First-principles data

1. Sr2YbS3 (P-3m1): r2SCAN+rVV10 ρλ along the worst axis 205 ×10⁻¹⁶ Ω m²
2. LaRh3In2 (P6/mmm): r2SCAN imaginary part of the interband dielectric function at 0.5 eV 17, imaginary part of the interband dielectric function at 0.75 eV 13, imaginary part of the interband dielectric function at 1 eV 24, imaginary part of the interband dielectric function at 1.25 eV 19, imaginary part of the interband dielectric function at 1.5 eV 17, imaginary part of the interband dielectric function at 2 eV 12
3. Mn4Pd5In (Pmmm): r2SCAN density of electronic states at εF 0.21 per eV per atom
4. FeIrP (F-43m), 193Ir Mössbauer effect: r2SCAN isomeric shift of iridium referred to Ir metal -0.20 mm/s
5. GaAsO3 (Pcca): r2SCAN mean atoms-in-molecules (AIM) basin volume for Ga 8.5 Å3, mean atoms-in-molecules (AIM) basin volume for As 13.9 Å3, mean atoms-in-molecules (AIM) basin volume for O 13.6 Å3
6. NdBi3O4Br4 (Amm2): r2SCAN+rVV10 shifted to the HSE06 gap (remark: 4f levels left out) lowest photon energy with direct absorption coefficient α_dir ≥ 1 μm⁻¹ 3.74 eV, theoretical absorption onset energy minus bandgap 0.50 eV, lowest photon energy with direct absorption coefficient α_dir ≥ 10 μm⁻¹ 4.65 eV, direct absorption coefficient at 589 nm 0.00 per μm, photovoltaic efficiency limit of a 0.5 μm film from direct optical transitions 0.8 %
7. Hf3Mn4P4 (Immm): r2SCAN ωp 2.63 eV, rms band velocity at the Fermi level 2.55 ×10⁵ m/s, ρ0λ product 19.8 ×10⁻¹⁶ Ω m², ħω_p,min 2.11 eV, largest principal plasma frequency 3.02 eV, ρλ product along the best axis 16.0 ×10⁻¹⁶ Ω m²
8. ferric orthophosphate (Pna21): r2SCAN+U DOS effective mass md* of the conduction band 21 m_0, effective conduction band density of states (300 K) 2.4e+21 cm⁻³, energy distance to the next-lowest conduction band with the same spin orientation 0.00 eV, mh* 5.8 m_0, m*_DOS,h 8.1 m_0, effective density of states in the valence band at 300 K 5.8e+20 cm⁻³